First-principles data

A15 Nb3Ge was studied in r2SCAN meta-GGA, where its average Bader volume per Nb atom equals 16.3 Å³ and its average Bader volume per Ge atom equals 19.1 Å³.
orthorhombic MnRu3Ga2 (space group Cmmm) was studied in r2SCAN meta-GGA, where its average Bader volume per Mn atom equals 9.9 Å³, its average Bader volume per Ru atom equals 16.2 Å³ and its average Bader volume per Ga atom equals 11.0 Å³.
Within r2SCAN+rVV10, orthorhombic Cs2BeSiS4 (space group Fddd) is found to have an average Bader volume per Cs atom of 37.8 Å³, an average Bader volume per Be atom of 2.0 Å³, an average Bader volume per Si atom of 5.5 Å³ and an average Bader volume per S atom of 35.0 Å³.
Within r2SCAN meta-GGA, tetragonal Ca2NbIr4Ge3 (space group P-4m2) is found to have an average Bader volume per Ca atom of 13.0 Å³, an average Bader volume per Nb atom of 14.8 Å³, an average Bader volume per Ir atom of 23.8 Å³ and an average Bader volume per Ge atom of 15.8 Å³.
orthorhombic Zr6Rh5Au (space group Immm) was studied in r2SCAN meta-GGA, where its average Bader volume per Zr atom equals 13.8 Å³, its average Bader volume per Rh atom equals 22.2 Å³ and its average Bader volume per Au atom equals 24.1 Å³.
Within r2SCAN meta-GGA, orthorhombic TaVO5 (space group Pnma) is found to have an average Bader volume per Ta atom of 9.1 Å³, an average Bader volume per V atom of 7.8 Å³ and an average Bader volume per O atom of 17.3 Å³.
Within r2SCAN meta-GGA, orthorhombic Ca5Au6In (space group Immm) is found to have an average Bader volume per Ca atom of 13.3 Å³, an average Bader volume per Au atom of 30.8 Å³ and an average Bader volume per In atom of 22.3 Å³.
Within r2SCAN meta-GGA, monoclinic Sr3PdCu3 (space group C2/m) is found to have an average Bader volume per Sr atom of 21.9 Å³, an average Bader volume per Pd atom of 29.7 Å³ and an average Bader volume per Cu atom of 28.2 Å³.
Within r2SCAN+rVV10, monoclinic C10H12F4I2N2O2 (space group P21/c) is found to have an average Bader volume per C atom of 8.1 Å³, an average Bader volume per H atom of 6.6 Å³, an average Bader volume per O atom of 15.2 Å³, an average Bader volume per N atom of 9.6 Å³, an average Bader volume per I atom of 46.6 Å³ and an average Bader volume per F atom of 14.1 Å³.
Within r2SCAN+rVV10, monoclinic AlSb2S4Br (space group C2/m) is found to have an average Bader volume per Al atom of 4.8 Å³, an average Bader volume per Sb atom of 20.8 Å³, an average Bader volume per S atom of 26.3 Å³ and an average Bader volume per Br atom of 32.6 Å³.
double perovskite Sr2MgOsO6 was studied in r2SCAN meta-GGA, where its average Bader volume per Sr atom equals 15.7 Å³, its average Bader volume per Mg atom equals 4.4 Å³, its average Bader volume per Os atom equals 9.6 Å³ and its average Bader volume per O atom equals 12.8 Å³.
Within r2SCAN meta-GGA, monoclinic Na5YbNbP4 (space group Cc) is found to have an average Bader volume per Na atom of 10.5 Å³, an average Bader volume per Yb atom of 18.0 Å³, an average Bader volume per Nb atom of 15.8 Å³ and an average Bader volume per P atom of 43.2 Å³.
monoclinic RbHgCl2F (space group P21/m) was studied in r2SCAN+rVV10, where its average Bader volume per Rb atom equals 25.9 Å³, its average Bader volume per Hg atom equals 21.2 Å³, its average Bader volume per Cl atom equals 30.2 Å³ and its average Bader volume per F atom equals 15.9 Å³.
orthorhombic BaCrO4 (space group Cmcm) was studied in r2SCAN meta-GGA, where its average Bader volume per Ba atom equals 24.9 Å³, its average Bader volume per Cr atom equals 7.2 Å³ and its average Bader volume per O atom equals 18.7 Å³.
Y2RuAl4Ge2 (space group I4/mmm) was studied in r2SCAN meta-GGA, where its average Bader volume per Y atom equals 16.5 Å³, its average Bader volume per Ru atom equals 38.4 Å³, its average Bader volume per Al atom equals 9.3 Å³ and its average Bader volume per Ge atom equals 32.1 Å³.
CaMg6MnO8 (space group P4/mmm) was studied in r2SCAN+U, where its average Bader volume per Ca atom equals 9.7 Å³, its average Bader volume per Mg atom equals 4.7 Å³, its average Bader volume per Mn atom equals 9.5 Å³ and its average Bader volume per O atom equals 14.5 Å³.